DFT results

When H2 adsorbed on a full inhibitor layer of butylphosphonic acid (bound by BuPO3H2 + OH* → PC4H10O3* + H2O; 5.4 per nm²) on amorphous Al2O3 with 7.2 OH per nm² (1.11 nm² cell) is calculated with HSE06-D3(BJ)//r²SCAN+rVV10 (remark: r2SCAN+rVV10 missed its lab check on layers' densities and losses; one patch of a glass that a learned potential made; the reference surface relaxed to a lower form; the slab has a lower form), the molecular adsorption energy (negative if bound) is -0.10 eV.

We ran r²SCAN+rVV10 on aniline adsorbed on pristine Ru(101̄0) (0.92 nm² cell) (remark: r2SCAN+rVV10's magnetism here may be an artefact) and found that its molecular adsorption energy (negative if bound) is -3.16 eV.

When Mo(CO)6 adsorbed on a full inhibitor layer of hexanethiol (bound by HexSH → C6H13* + S* + ½ H2; 2.6 per nm²) on pristine Mo(110) (1.54 nm² cell) is calculated with optB88-vdW//r²SCAN+rVV10 (remark: not checked against measurements), the molecular adsorption energy (negative if bound) is -0.83 eV.

When RuO4 adsorbed on disordered RuO₂ on Ru(0001) with an OH density of 3.8 nm⁻² (ruthenium native-oxide model) (1.57 nm² cell) is calculated with rev-vdW-DF2//r²SCAN+rVV10 (remark: not checked against measurements; a structure isn't fully relaxed; includes a rearrangement of the surface; its electronic state is in doubt; one patch of a glass that a learned potential made), the molecular adsorption energy (negative if bound) is -1.70 eV.